Computed values

amorphous Si40C44H60 (SiC:H, [H] = 42 at.%), one H2O molecule, closest guest–host pair H···H at 1.77 Å, in one cell's bottleneck centred 1.59 Å from the nearest atom of the glass without the guest by transition-state theory on r2SCAN+rVV10 (remark: not checked against measurements; the glass is a bond-switching model; may hold only below about 10^5 Pa; what the saddle joins is unconfirmed; the barrier is only a lower bound for its path; a lower path may be missing; uncertain by an order of magnitude or more; a real film may be far more permeable) → log10 P at 25 °C for that cell (dilute-gas permeability P in mol/(m·s·Pa)) -22.8
the gas-phase dissociative electron attachment e⁻ + S(OH)(OiPr) → S(OH)⁻ + OiPr by PBE0-D3(BJ)//ωB97X-D3(BJ) (remark: not checked against measurements) → thermochemical threshold at 0 K 1.22 eV
AlH2F* → AlHF* + H* step on the Al-terminated γ-TiAl(110) slab by optB88-vdW//rev-vdW-DF2 (remark: this method puts whole depositions too far uphill; a bond is so stretched that an adsorbate may be little more than its pieces) → reaction energy relative to isolated adsorbed species, without coadsorbate interactions -0.36 eV
splitting of surface-bound SiH2Cl into surface-bound SiHCl and one hydrogen adatom on the molybdenum/silicon-terminated (110) face of tetragonal MoSi2 by rev-vdW-DF2 (remark: not checked against measurements) → reaction energy relative to isolated adsorbed species, without coadsorbate interactions -0.11 eV
clean molybdenum (110) surface, ordered monolayer of the carboxylic acid C19H38O2 (R-COOH → RCOO* + ½ H2, R = octadecyl), 3.58 molecules/nm², 1 per cell by r2SCAN+rVV10 on rev-vdW-DF2 geometries (remark: this kind of calculation missed its lab check; such changes were mostly too negative; a carboxylate has bent over, and binds through its carbon too) → work function difference (coated minus uncoated) -0.95 eV
reaction AsFCl2(g) + e⁻ → AsCl2⁺(g) + F(g) + 2e⁻ by PBE0-D3(BJ)//ωB97X-D3(BJ) (remark: not checked against measurements) → thermochemical threshold at 0 K 13.05 eV
O substituting for N at the 180° domain wall on (10-10) in wurtzite AlN, zigzag IDB*, +4% biaxial strain perpendicular to c, q = +1, 94 Å² of wall per defect, moving wall constrained to stay flat by HSE06 on r2SCAN+rVV10 geometries (remark: not checked against measurements) → domain-wall propagation barrier in the absence of the defect, at equal wall area 1.975 eV
the reaction PF3* → PF2* + F* on Al/Co-terminated CoAl(110) by harmonic transition-state theory on optB88-vdW//rev-vdW-DF2 (remark: the same calculation in rev-vdW-DF2 missed its lab check on barriers) → 200 °C forward rate constant, log10(k/s⁻¹) 5.5, 300 °C forward rate constant, log10(k/s⁻¹) 6.8, 400 °C forward rate constant, log10(k/s⁻¹) 7.8, log₁₀(k_−1/s⁻¹), reverse step, per site with θ = 1 for each reacting adsorbate, T = 300 °C 2.8, log10 of the fraction of gas-phase collisions with the surface that lead to reaction at 300 °C 0.0
gaseous Ag(allyl)⁺, doublet, cation of: (allyl)silver by ωB97X-D3(BJ) → ZPE 1.865 eV
amorphous In-Ga-O with In:Ga = 1:5, O atom (bonded to 2 Ga at 1.79 to 1.81 Å), quenched sample no. 1, free of defects by LAK on r2SCAN geometries (remark: such values missed their lab check; a learned potential made the glass) → ¹⁷O quadrupolar coupling constant C_Q 4.85 MHz
gas-phase dissociation SiMe(OEt) → Si(OEt) + CH3 by CCSD(T)//ωB97X-D3(BJ) (remark: not checked against measurements) → BDE(0 K) 3.14 eV
Cu/Ti/Cu trilayer of fcc Cu(111) and hcp Ti(0001), the Ti being 2 atomic planes thick, bottom layer first, near-coincidence cell with 4, 3 and 4 surface unit cells, strain no more than 0.4%, twist angles between neighbouring crystals' close-packed directions θ1 = 30°, θ2 = 30°, leads mutually twinned by RPBE (remark: the same calculation in r2SCAN missed its lab check; an idealized interface; a lower structure may exist) → adhesion energy of the Ti/upper Cu interface 2.69 J m-2
gas-phase reaction Co(Me-amd)2 → Co(Me-amd) + Me-amd, Me-amd: N,N'-dimethylacetamidinate by ωB97M-V//PBE0-D3(BJ) (remark: not checked against measurements; a ground state's spin is unsure) → reaction enthalpy at 298 K 395.8 kJ/mol
unsupported (100) nanosheet comprising 6 cationic layers of orthorhombic Pca21-ZrO2, c as the polar axis, adsorbate-free 1×2 supercell of area 51 Å² containing 2 Gd_Zr and 1 V_O, dopants in the first cation layer from the surface by one-shot HSE06 on r2SCAN+rVV10 orbitals and geometries (remark: not checked against measurements; the doped film is only metastable) → solution energy relative to bixbyite Gd2O3 and monoclinic ZrO2 0.204 eV per Gd
dimerized Si(100) slab (2×1 reconstruction, one terminal H per dimer atom), band of the Si-H stretch of SiH bonded to three Si (one mode per cell) at the reacting site before the step Si-H* + BCl3 → Si-BCl2* + HCl, simulation cell of 1.2 nm² by PBEsol → average bond length for the stretching mode 1.506 Å
GaN, Na-on-Ga substitution, charge -1, spin 1/2, about Cs symmetry, nucleus: Ga with 4 N at 1.93 to 1.95 Å, 1.95 Å from the atom with the most spin by HSE06 → ⁶⁹Ga quadrupole coupling constant 17.2 MHz, quadrupole asymmetry parameter 0.31, spin density integrated over the atom's Voronoi cell -0.005 electrons, integrated s spin density inside the atomic PAW sphere -0.005 electrons, spin-up minus spin-down p occupation in the atom's PAW sphere -0.012 electrons, d-orbital spin population in the atom's PAW sphere 0.010 electrons